Calculated properties

AlMo3 in Pm-3n, no. 223, vacancy-mediated migration of Au, on Mo's site, paired with a vacancy of Mo, rich limits set by the pure elements or spontaneous vacancies, ignoring other compounds by r2SCAN (remark: this method missed its lab check; an upper bound; diffusion in real samples may be far faster) → activation energy for diffusion including vacancy formation in the molybdenum-rich limit 5.63 eV, activation energy for diffusion including vacancy formation in the aluminum-rich limit 5.29 eV
CoAl (cobalt monoaluminide) in Pm-3m, no. 221, in compression along [111], other stresses relaxed by r2SCAN (remark: past the first instability in r2SCAN) → transverse strain perpendicular to the loading direction and to [1-10] at 18% compressive strain 3.4 %, transverse strain perpendicular to the loading direction and to [1-10] at 20% compressive strain 3.9 %, transverse strain perpendicular to the loading direction and to [1-10] at 22% compressive strain 4.4 %, transverse strain perpendicular to the loading direction and to [1-10] at 24% compressive strain 5.0 %, transverse strain perpendicular to the loading direction and to [1-10] at 26% compressive strain 5.8 %, transverse strain perpendicular to the loading direction and to [1-10] at 28% compressive strain 6.5 %
amorphous Ga-Zn oxide (Ga:Zn = 5:1), O atom (bonded to 3 Ga; 3.37 Å from the defect) at an O vacancy (charge +2; the missing O was bonded to 2 Ga and 1 Zn; nearest metals Ga at 2.0 Å, Ga at 2.1 Å, Zn at 2.5 Å, Ga at 3.6 Å and Zn at 3.7 Å) by r2SCAN (remark: such values missed their lab check; a learned potential made the glass) → NQCC C_Q for ¹⁷O 5.36 MHz, electric-field-gradient (EFG) asymmetry η 0.20
AlN (aluminium nitride) in F-43m, no. 216, cleavage fracture on (100) planes, cut between atomic planes 1.09 Å apart, with N outermost on one side and Al on the other by r2SCAN → normal traction Tn at rigid opening δ = 0.15 Å 35.0 GPa, normal traction Tn at rigid opening δ = 0.3 Å 62.2 GPa, normal traction Tn at rigid opening δ = 0.45 Å 80.7 GPa, normal traction Tn at rigid opening δ = 0.6 Å 90.8 GPa, normal traction Tn at rigid opening δ = 0.66 Å 91.8 GPa, normal traction Tn at rigid opening δ = 0.8 Å 87.7 GPa
Mn_5/ML-WS2 (ML = monolayer), lowest form found, unreacted with the surface by rev-vdW-DF2 (remark: the same calculation in r2SCAN+rVV10 missed its lab check) → −E_form per atom of the adsorbed cluster, relative to isolated adatoms (positive = stable) 1.10 eV, dissociation energy for loss of one atom as an isolated adatom 1.67 eV
F-covered monoclinic HfO2(-111), 18.3 F atoms/nm², ligand transfer F* + Al(CH3)3 → CH3* + AlF(CH3)2, which hands CH3 to a top Hf atom (originally bonded to 5 F and 3 O; already with 2 CH3 in place of as many F), 1.31 nm² cell by RPBE//r²SCAN+rVV10 (remark: not checked against measurements; a surface atom is also pulled from its site; the starting surface has a lower form; the surface is metastable, as it has a lower form) → ΔE_rxn (separated reactants → separated products) -0.40 eV, E(adsorbed products) − E(separated reactants) -1.06 eV, desorption energy of the product molecule 0.66 eV
HfSiO4 (hafnium(IV) silicate) in I41/amd, no. 141, F_O-Si_Hf, charge 0, spin 1/2, about C1 symmetry, nucleus: O with 1 Si at 1.60 Å and 1 Hf at 2.15 Å, 2.45 Å from the atom with the most spin by DD-PBE0 on HSE06 geometries → isotropic part of the ¹⁷O hyperfine tensor -88.2 MHz, ¹⁷O anisotropic HFCC A_aniso (A∥ = A_iso + 2A_aniso) -7.86 MHz, eQV_zz/h at the ¹⁷O nucleus 2.61 MHz, atomic spin population (Voronoi partitioning) 0.064 electrons
MgSe2Zn in P-4m2, no. 115, S_Se, an ordered alloy by r²SCAN+rVV10 with HSE06 band edges → single stable charge state of the dopant 0.00 e